crystal  symmetry  case  theory  remark  result  measured
barium lanthanum yttrium oxide (Ba₃La₂Y₂O₉)  R3, #146  -  hybrid DFT (HSE06)  -  formation energy from the elements -3.28 eV/atom  -
Cs₂RhF₄Cl₂  I4/mmm, #139  (100) facet, thickness t = 6.9 Å  DFT (r2SCAN)  -  largest local magnetic moment (spin contribution) 0.655 μB  -
intermetallic ScPtAg  P4/nmm, #129  (100) facet, thickness t = 8.7 Å  hybrid DFT (HSE06)  doubtful: it includes the strain energy of another functional's geometry  E_surf 1.50 J m⁻²  -
intermetallic Pt₂Au₁₃  P1̄, #2  neutral point defect Va_Au (site 6 of 7), gold-rich, 30 atoms/cell  hybrid DFT (HSE06)  doubtful: it includes the strain energy of another functional's geometry  energy of formation 0.83 eV  -
Ru2Rh2Co3  R3m  (11-20) surface, 5.2 Å film  vdW-DF2  -  magnetic moment per atom 0.89 μB/atom  -
Ga2S3  Cmc21  sheet, 2 layers  HSE06+D3  -  calculated E_g (direct) 2.960 eV  bulk Ga2S3 (α, monoclinic, Cc): optical gap = 3.44 eV
CrZrTaC3  Imm2  -  r²SCAN+rVV10  -  formation energy from the elements -0.55 eV/atom  -
Y2AuZn7  C222  In substituting for Zn (site 2 of 5), 1 in 21  SG4  -  density of states N(E) averaged over approximately E_F ± 0.4 eV 0.526 states/eV per atom  -
intermetallic ScRhCuAl  F4̄3m, #216  (110) facet, thickness t = 13.1 Å  DFT (r2SCAN)  -  mean NN distance 2.614 angstrom; separation of the film's two opposite outermost atomic planes 11.24 angstrom; minimum interatomic distance 2.521 angstrom  -
sodium thallium aluminum fluoride (NaTl₂AlF₆)  Fm3̄m, #225  (110) facet, thickness t = 11.7 Å  DFT (PBEsol)  -  E_vac − E_CBM 2.76 eV  -
La6AlTe2  P-62m  (10-10) surface, 14.9 Å film  DFT (r2SCAN)  -  E_surf 0.63 J m⁻²  -
ZnGa2O4  I41/amd  Pd substituting for Ga, 1 in 8  WC  doubtful: the moment doesn't fit the electron count, so bands are partly filled on this k-mesh  net spin magnetisation per cell 0.875 μB; largest local magnetic moment (spin contribution) 0.482 μB  -